Relaxed structures from a DFT study of Si on P's site at the Ga core of the Lomer edge dislocation in GaP (F-43m)

They can include metastable forms and reference structures, such as a clean host or a free molecule. Learned potentials proposed many of the starting structures, and made any amorphous part.

The defect in the dipole's cell (Ga280P279Si, net moment 1 μB), relaxed in r2SCAN:
560
Lattice="19.1433 -19.3605 -1.9294 19.1434 19.3605 1.9258 0 0 15.4207" pbc="T T T"
Ga 19.177 -17.3 -0.002
P 17.369 -15.869 -0.002
P 21.191 -15.92 -0.003
Ga 19.659 -11.772 -0.003
Ga 23.496 -11.806 -0.005
Ga 15.911 -11.673 -0.002
Ga 12.147 -11.51 -0.001
P 21.594 -10.389 -0.003
P 25.487 -10.447 0.001
P 10.207 -10.258 -0.001
P 14.079 -10.265 -0.002
P 17.82 -10.337 -0.002
Ga 8.289 -6.427 -0.001
Ga 12.125 -6.427 -0.002
Ga 15.875 -6.31 -0.002
Ga 19.593 -6.222 -0.002
Ga 23.447 -6.207 -0.003
Ga 27.377 -6.127 -0.003
Ga 31.324 -6.127 -0.003
P 10.207 -5.178 -0.002
P 6.463 -5.023 -0.002
P 13.951 -5.023 -0.002
P 17.656 -4.839 -0.003
P 21.465 -4.824 -0.002
P 25.353 -4.769 -0.003
P 33.349 -4.769 -0.003
P 29.351 -4.655 -0.003
Ga 8.867 -1.284 0
Ga 11.546 -1.285 0
Ga 5.326 -0.793 0.005
Ga 15.088 -0.793 0.004
Ga 1.479 -0.71 -0.001
Ga 18.935 -0.71 -0.002
Ga 22.824 -0.669 -0.002
Ga 35.877 -0.668 -0.004
Ga 26.778 -0.576 -0.003
Ga 31.923 -0.576 -0.003
P 18.791 -18.646 1.926
Ga 21.402 -14.552 1.924
Ga 17.587 -14.509 1.925
P 23.411 -13.203 1.924
P 19.546 -13.14 1.925
P 15.838 -12.997 1.926
Ga 10.207 -8.969 1.926
Ga 14.072 -8.973 1.926
Ga 17.825 -8.997 1.925
Ga 21.599 -8.999 1.925
Ga 25.481 -9.02 1.926
Ga 29.351 -9.033 1.924
P 8.271 -7.711 1.928
P 12.143 -7.711 1.927
P 15.946 -7.625 1.925
P 19.689 -7.59 1.925
P 23.527 -7.608 1.926
P 27.416 -7.56 1.926
Ga 10.206 -3.929 1.939
Ga 6.56 -3.719 1.926
Ga 13.854 -3.718 1.925
Ga 17.466 -3.486 1.928
Ga 21.28 -3.45 1.925
Ga 25.22 -3.372 1.925
Ga 33.482 -3.372 1.924
Ga 29.351 -3.224 1.924
P 4.915 -2.126 1.932
P 15.498 -2.125 1.93
P 19.279 -2.061 1.925
P 23.14 -2.031 1.925
P 35.562 -2.031 1.924
P 27.15 -1.927 1.925
P 31.552 -1.927 1.924
Ga 7.885 1.836 1.932
Ga 12.529 1.836 1.932
Ga 3.899 2.018 1.927
Ga 16.515 2.018 1.926
Ga 20.381 2.06 1.925
Ga 24.171 2.118 1.925
Ga 34.531 2.118 1.924
Ga 27.7 2.573 1.925
Ga 31.001 2.573 1.925
P 10.207 3.003 1.95
P 6.004 3.328 1.922
P 14.41 3.327 1.922
P 18.366 3.44 1.925
P 22.189 3.491 1.926
P 25.756 3.769 1.925
P 32.945 3.769 1.924
P 29.351 4.119 1.925
Ga 8.261 7.424 1.924
Ga 12.153 7.423 1.923
Ga 16.061 7.554 1.924
Ga 19.899 7.588 1.925
Ga 23.646 7.687 1.925
Ga 27.411 7.85 1.925
P 10.207 8.886 1.928
P 14.07 8.913 1.93
P 17.964 8.971 1.926
P 21.737 9.023 1.925
P 25.479 9.095 1.925
Ga 19.965 13.138 1.926
Ga 23.683 13.05 1.925
Ga 16.111 13.153 1.926
P 18.093 14.536 1.926
P 21.901 14.522 1.925
P 8.472 -2.453 1.969
P 11.941 -2.453 1.969
Ga 19.174 -17.3 3.854
P 17.368 -15.869 3.853
P 21.187 -15.918 3.853
Ga 19.659 -11.772 3.853
Ga 23.497 -11.806 3.852
Ga 15.911 -11.673 3.853
Ga 12.147 -11.509 3.854
P 25.491 -10.452 3.853
P 21.595 -10.389 3.852
P 10.207 -10.258 3.854
P 14.079 -10.265 3.854
P 17.821 -10.337 3.853
Ga 8.288 -6.428 3.859
Ga 12.126 -6.428 3.858
Ga 15.873 -6.31 3.852
Ga 19.593 -6.223 3.854
Ga 23.446 -6.204 3.852
Ga 27.378 -6.125 3.852
Ga 31.324 -6.125 3.852
P 10.207 -5.185 3.87
P 6.463 -5.024 3.856
P 13.951 -5.024 3.855
P 17.657 -4.842 3.855
P 21.464 -4.823 3.853
P 25.352 -4.768 3.852
P 33.349 -4.768 3.852
P 29.351 -4.654 3.852
Ga 8.997 -1.171 3.884
Ga 11.416 -1.171 3.884
Ga 5.324 -0.786 3.86
Ga 15.09 -0.786 3.859
Ga 1.473 -0.711 3.856
Ga 18.941 -0.711 3.854
Ga 22.826 -0.669 3.853
Ga 35.875 -0.668 3.852
Ga 26.779 -0.576 3.853
Ga 31.922 -0.576 3.852
P 7.422 0.519 3.857
P 12.991 0.519 3.857
P 3.522 0.671 3.855
P 16.892 0.671 3.853
P 20.766 0.715 3.853
P 24.654 0.785 3.853
P 34.048 0.786 3.851
P 28.23 1.293 3.852
P 30.471 1.293 3.852
Ga 10.207 4.454 3.865
Ga 6.16 4.714 3.851
Ga 14.254 4.713 3.851
Ga 18.156 4.808 3.853
Ga 21.971 4.851 3.853
Ga 25.657 5.09 3.852
Ga 33.044 5.091 3.852
Ga 29.351 5.365 3.852
P 8.248 5.976 3.855
P 12.165 5.976 3.854
P 16.146 6.157 3.852
P 20.012 6.22 3.853
P 23.719 6.363 3.853
P 27.417 6.569 3.853
P 31.284 6.569 3.852
Ga 14.077 10.34 3.855
Ga 17.958 10.361 3.853
Ga 21.733 10.363 3.853
Ga 25.486 10.387 3.853
P 23.612 11.735 3.852
P 12.141 11.8 3.855
P 16.031 11.753 3.855
P 19.868 11.77 3.853
Ga 18.277 15.911 3.853
Ga 22.091 15.874 3.856
P 20.279 17.3 3.853
P 18.79 -18.646 5.781
Ga 21.401 -14.551 5.782
Ga 17.587 -14.509 5.781
P 23.409 -13.201 5.781
P 19.545 -13.139 5.781
P 15.838 -12.997 5.781
Ga 10.207 -8.969 5.782
Ga 14.073 -8.974 5.783
Ga 17.825 -8.997 5.78
Ga 21.6 -9 5.78
Ga 25.481 -9.02 5.779
Ga 29.351 -9.033 5.781
P 8.269 -7.713 5.786
P 12.144 -7.713 5.785
P 15.946 -7.625 5.781
P 19.691 -7.592 5.781
P 23.527 -7.608 5.779
P 27.416 -7.56 5.779
Ga 10.207 -3.887 5.787
Ga 6.571 -3.714 5.785
Ga 13.843 -3.714 5.784
Ga 17.466 -3.482 5.782
Ga 21.282 -3.45 5.781
Ga 25.221 -3.371 5.78
Ga 33.481 -3.372 5.78
Ga 29.351 -3.224 5.78
P 8.452 -2.436 5.789
P 11.961 -2.436 5.788
P 4.916 -2.127 5.783
P 15.498 -2.127 5.782
P 19.282 -2.062 5.781
P 23.141 -2.031 5.781
P 35.56 -2.031 5.779
P 27.15 -1.927 5.78
P 31.551 -1.927 5.78
Ga 7.865 1.837 5.787
Ga 12.549 1.837 5.787
Ga 3.892 2.017 5.784
Ga 16.523 2.017 5.783
Ga 20.384 2.06 5.781
Ga 24.171 2.118 5.781
Ga 34.53 2.119 5.779
Ga 27.7 2.573 5.78
Ga 31.001 2.573 5.78
P 10.207 2.988 5.783
P 5.994 3.333 5.783
P 14.42 3.332 5.782
P 18.37 3.442 5.781
P 22.19 3.491 5.781
P 25.756 3.769 5.78
P 32.945 3.769 5.78
P 29.351 4.119 5.78
Ga 8.268 7.417 5.783
Ga 12.147 7.417 5.783
Ga 16.061 7.554 5.781
Ga 19.899 7.588 5.781
Ga 23.646 7.687 5.78
Ga 27.411 7.851 5.78
P 10.207 8.885 5.782
P 14.066 8.908 5.782
P 17.963 8.971 5.781
P 21.737 9.023 5.78
P 25.478 9.096 5.781
Ga 19.964 13.137 5.782
Ga 23.684 13.05 5.78
Ga 16.112 13.156 5.781
P 18.093 14.537 5.781
P 21.9 14.519 5.783
Ga 19.174 -17.3 7.709
P 17.368 -15.868 7.708
P 21.187 -15.919 7.709
Ga 19.658 -11.771 7.709
Ga 23.496 -11.806 7.711
Ga 15.912 -11.674 7.709
Ga 12.147 -11.51 7.709
P 21.594 -10.389 7.708
P 25.487 -10.447 7.704
P 10.207 -10.259 7.71
P 14.08 -10.266 7.709
P 17.82 -10.336 7.709
Ga 8.291 -6.419 7.71
Ga 12.123 -6.419 7.709
Ga 15.873 -6.31 7.709
Ga 19.594 -6.223 7.708
Ga 23.448 -6.207 7.708
Ga 27.378 -6.127 7.708
Ga 31.324 -6.127 7.708
P 10.207 -5.17 7.71
P 6.459 -5.025 7.71
P 13.955 -5.025 7.71
P 17.659 -4.842 7.707
P 21.467 -4.825 7.708
P 25.353 -4.769 7.708
P 33.348 -4.769 7.707
P 29.351 -4.655 7.708
Ga 8.996 -1.184 7.711
Ga 11.418 -1.184 7.711
Ga 5.325 -0.787 7.71
Ga 15.088 -0.787 7.709
Ga 1.473 -0.711 7.711
Ga 18.941 -0.711 7.709
Ga 22.827 -0.669 7.708
Ga 35.874 -0.668 7.707
Ga 26.779 -0.576 7.708
Ga 31.922 -0.576 7.708
P 7.424 0.516 7.711
P 12.989 0.515 7.711
P 3.521 0.669 7.711
P 16.893 0.669 7.709
P 20.767 0.714 7.709
P 24.654 0.785 7.708
P 34.047 0.786 7.707
P 28.23 1.293 7.708
P 30.471 1.293 7.708
Ga 10.207 4.449 7.707
Ga 6.157 4.716 7.713
Ga 14.257 4.716 7.713
Ga 18.157 4.809 7.71
Ga 21.971 4.851 7.708
Ga 25.657 5.091 7.708
Ga 33.044 5.091 7.707
Ga 29.351 5.365 7.708
P 8.248 5.975 7.71
P 12.166 5.975 7.71
P 16.148 6.159 7.71
P 20.013 6.221 7.709
P 23.719 6.363 7.708
P 27.417 6.57 7.708
P 31.284 6.57 7.707
Ga 14.077 10.341 7.708
Ga 17.958 10.36 7.709
Ga 21.733 10.363 7.708
Ga 25.485 10.386 7.709
P 23.612 11.735 7.708
P 12.141 11.8 7.708
P 16.031 11.753 7.708
P 19.867 11.768 7.709
Ga 18.276 15.911 7.709
Ga 22.091 15.878 7.709
P 20.275 17.299 7.709
P 18.789 -18.646 9.636
Ga 21.401 -14.551 9.637
Ga 17.587 -14.509 9.637
P 23.41 -13.205 9.637
P 19.544 -13.14 9.636
P 15.838 -12.997 9.637
Ga 10.207 -8.968 9.636
Ga 14.073 -8.973 9.635
Ga 17.825 -8.996 9.637
Ga 21.599 -8.999 9.636
Ga 25.483 -9.024 9.636
P 8.269 -7.713 9.634
P 12.144 -7.712 9.634
P 15.946 -7.624 9.637
P 19.69 -7.591 9.636
P 23.528 -7.61 9.636
P 27.417 -7.562 9.635
Ga 10.207 -3.887 9.633
Ga 6.572 -3.711 9.635
Ga 13.842 -3.711 9.634
Ga 17.468 -3.483 9.633
Ga 21.283 -3.45 9.636
Ga 25.221 -3.372 9.635
Ga 33.481 -3.372 9.635
Ga 29.351 -3.225 9.635
P 8.454 -2.434 9.634
P 11.96 -2.435 9.634
P 4.911 -2.13 9.634
P 15.502 -2.13 9.633
P 19.283 -2.062 9.636
P 23.142 -2.031 9.636
P 35.559 -2.031 9.635
P 27.15 -1.927 9.635
P 31.551 -1.927 9.635
Ga 7.87 1.834 9.641
Ga 12.544 1.834 9.64
Ga 3.893 2.017 9.639
Ga 16.521 2.017 9.638
Ga 20.384 2.061 9.636
Ga 24.172 2.118 9.636
Ga 34.53 2.119 9.634
Ga 27.7 2.574 9.635
Ga 31.001 2.574 9.635
P 10.207 2.995 9.618
P 5.995 3.331 9.64
P 14.418 3.331 9.639
P 18.37 3.442 9.637
P 22.19 3.492 9.636
P 25.757 3.77 9.635
P 32.945 3.77 9.635
P 29.351 4.12 9.635
Ga 8.26 7.424 9.64
Ga 12.154 7.424 9.639
Ga 16.061 7.554 9.639
Ga 19.9 7.589 9.637
Ga 23.646 7.686 9.636
Ga 27.411 7.851 9.636
P 10.207 8.886 9.636
P 14.071 8.914 9.633
P 17.964 8.971 9.637
P 21.738 9.025 9.636
P 25.478 9.094 9.636
Ga 19.963 13.138 9.636
Ga 23.684 13.051 9.636
Ga 16.11 13.153 9.637
P 18.091 14.536 9.636
P 21.898 14.518 9.635
P 10.207 -5.183 11.55
Ga 8.994 -1.156 11.535
Ga 11.42 -1.156 11.535
Ga 19.175 -17.3 11.563
P 17.367 -15.869 11.564
P 21.187 -15.922 11.564
Ga 19.659 -11.772 11.564
Ga 23.497 -11.807 11.563
Ga 15.911 -11.673 11.564
Ga 12.147 -11.509 11.564
P 25.492 -10.454 11.563
P 21.594 -10.389 11.563
P 10.207 -10.258 11.564
P 14.079 -10.264 11.564
P 17.821 -10.337 11.564
Ga 8.288 -6.426 11.561
Ga 12.126 -6.426 11.561
Ga 15.873 -6.308 11.565
Ga 19.592 -6.222 11.563
Ga 23.447 -6.207 11.563
Ga 27.378 -6.127 11.563
Ga 31.324 -6.127 11.563
P 6.464 -5.022 11.564
P 13.951 -5.022 11.563
P 17.657 -4.839 11.563
P 21.466 -4.824 11.563
P 25.353 -4.769 11.563
P 33.349 -4.769 11.563
P 29.351 -4.655 11.563
Ga 5.325 -0.783 11.552
Ga 15.089 -0.783 11.551
Ga 1.473 -0.709 11.564
Ga 18.941 -0.709 11.563
Ga 22.827 -0.668 11.563
Ga 35.874 -0.668 11.562
Ga 26.779 -0.576 11.563
Ga 31.922 -0.576 11.562
P 7.4 0.515 11.568
P 13.014 0.515 11.568
P 3.518 0.669 11.566
P 16.896 0.67 11.565
P 20.769 0.714 11.563
P 24.655 0.785 11.564
P 34.047 0.786 11.562
P 28.23 1.293 11.563
P 30.471 1.293 11.563
Ga 10.207 4.45 11.572
Ga 6.163 4.712 11.575
Ga 14.251 4.711 11.575
Ga 18.157 4.809 11.566
Ga 21.971 4.851 11.564
Ga 25.657 5.091 11.563
Ga 33.044 5.091 11.563
Ga 29.351 5.365 11.563
P 8.246 5.984 11.551
P 12.168 5.984 11.551
P 16.147 6.155 11.566
P 20.014 6.221 11.564
P 23.72 6.363 11.564
P 27.417 6.569 11.563
P 31.284 6.57 11.563
Ga 10.207 10.324 11.566
Ga 14.075 10.336 11.565
Ga 17.958 10.361 11.565
Ga 21.733 10.364 11.565
Ga 25.485 10.387 11.562
P 23.612 11.736 11.564
P 12.141 11.799 11.565
P 16.03 11.751 11.565
P 19.867 11.77 11.564
Ga 18.275 15.911 11.564
Ga 22.09 15.877 11.561
P 20.274 17.299 11.564
P 8.475 -2.448 13.449
P 11.939 -2.449 13.449
P 18.795 -18.646 13.491
Ga 21.402 -14.551 13.489
Ga 17.587 -14.509 13.491
P 23.411 -13.205 13.49
P 19.545 -13.14 13.491
P 15.838 -12.997 13.492
Ga 10.207 -8.969 13.492
Ga 14.072 -8.973 13.491
Ga 17.825 -8.997 13.491
Ga 21.6 -8.999 13.49
Ga 25.483 -9.024 13.489
P 8.27 -7.711 13.491
P 12.143 -7.711 13.49
P 15.946 -7.625 13.491
P 19.69 -7.59 13.491
P 23.528 -7.61 13.49
P 27.417 -7.562 13.49
Ga 10.207 -3.926 13.48
Ga 6.562 -3.714 13.494
Ga 13.853 -3.714 13.493
Ga 17.463 -3.482 13.49
Ga 21.28 -3.45 13.491
Ga 25.22 -3.372 13.49
Ga 33.482 -3.372 13.49
Ga 29.351 -3.225 13.49
P 4.919 -2.12 13.489
P 15.496 -2.12 13.488
P 19.279 -2.061 13.491
P 23.14 -2.031 13.491
P 35.561 -2.031 13.49
P 27.15 -1.927 13.491
P 31.552 -1.927 13.49
Ga 7.935 1.851 13.477
Ga 12.479 1.851 13.476
Ga 3.903 2.026 13.489
Ga 16.512 2.026 13.488
Ga 20.383 2.061 13.491
Ga 24.172 2.118 13.491
Ga 34.53 2.118 13.489
Ga 27.7 2.573 13.49
Ga 31.001 2.573 13.49
Si 10.207 2.971 13.486
P 6.003 3.309 13.493
P 14.41 3.309 13.493
P 18.371 3.439 13.492
P 22.19 3.491 13.492
P 25.757 3.769 13.491
P 32.944 3.769 13.49
P 29.351 4.119 13.49
Ga 8.268 7.409 13.491
Ga 12.147 7.409 13.491
Ga 16.061 7.553 13.492
Ga 19.899 7.588 13.492
Ga 23.646 7.687 13.491
Ga 27.411 7.851 13.491
P 10.207 8.882 13.492
P 14.066 8.906 13.492
P 17.963 8.971 13.492
P 21.737 9.024 13.491
P 25.479 9.096 13.491
Ga 19.965 13.139 13.491
Ga 23.685 13.053 13.492
Ga 16.111 13.153 13.492
P 18.092 14.536 13.492
P 21.901 14.521 13.491
P 7.434 0.519 15.413
P 12.98 0.518 15.412
P 3.53 0.673 15.418
P 16.885 0.673 15.417
P 20.763 0.714 15.419
P 24.653 0.785 15.419
P 34.049 0.785 15.417
P 28.23 1.293 15.418
P 30.471 1.293 15.418
Ga 10.207 4.448 15.404
Ga 6.164 4.713 15.409
Ga 14.25 4.713 15.408
Ga 18.156 4.809 15.417
Ga 21.971 4.851 15.419
Ga 25.657 5.091 15.418
Ga 33.044 5.091 15.418
Ga 29.351 5.365 15.418
P 8.247 5.983 15.432
P 12.167 5.983 15.432
P 16.146 6.155 15.419
P 20.013 6.22 15.419
P 23.72 6.363 15.418
P 27.417 6.569 15.418
P 31.284 6.57 15.417
Ga 10.207 10.324 15.418
Ga 14.075 10.336 15.418
Ga 17.958 10.361 15.419
Ga 21.733 10.364 15.419
Ga 25.485 10.387 15.418
P 23.612 11.736 15.418
P 12.141 11.798 15.42
P 16.03 11.75 15.419
P 19.868 11.77 15.419
Ga 18.278 15.911 15.419
Ga 22.095 15.879 15.418
P 20.279 17.3 15.419
